ordered GaMo₀.₅W₀.₅O₄F (P-4m2, no. 115), -1.6% [100] uniaxial strain
functional: DSH
theoretical bandgap energy: 6.76 eV

Al₃In₂N₃P₂ (R3m, no. 160)
functional: HSE06
E_f: -0.39 eV atom⁻¹

Nb₂ScYO₈ (I-4, no. 82)
functional: GGA-PBEsol
E_f: -3.17 eV atom⁻¹

CuHf₂Ge (P4/mmm, no. 123)
functional: r²SCAN
E_f: -0.31 eV atom⁻¹

PtHf₃Se₈ (P-3m1, no. 164), (0001) biaxial strain, ε = -1.6%
functional: HSE06+D3(BJ)
theoretical smallest direct gap: 1.541 eV
energy relative to the unstrained structure: 6.221 meV per atom
average in-plane stress (tensile positive): -2.804 GPa

VCu2 (Immm)
functional: HSE06
polycrystalline transverse sound velocity: 2.450 km/s
θD from elastic constants: 358.1 K

VTa₅ (P4/mmm, no. 123)
functional: SevenNet-l3i5 (machine-learned potential)
E_f: 0.00 eV atom⁻¹

Ta₄CN₃ (P2/m, no. 10)
functional: HSE06
theoretical bandgap energy: 0.00 eV

D022-Mn3Ga (I4/mmm), +2% uniaxial strain along [001]
functional: GGA-PBEsol
total magnetic moment per atom: 0.42 μB per atom
expt.: unstrained Mn3Ga (D022, I4/mmm): saturation moment per atom = 0.26 μB

Al₂IrRhBa (I-4m2, no. 119)
functional: GGA-PBEsol
remark: doubtful
c-axis Drude plasma frequency: 2.556 eV
out-of-plane (c-axis) ρλ product: 36.42 10⁻¹⁶ Ω m²

AlIn₆Sb₇ (R3m, no. 160)
functional: GGA-PBEsol
bulk modulus B: 44 GPa

SnCu₂Ca (P4/mmm, no. 123), at the lattice parameters of CaPd₂Sn
functional: r2SCAN+SOC
electronic density of states near the Fermi level (within about 0.2 eV): 0.416 states/eV per atom
avg. Fermi velocity vF: 7.798 10⁵ m/s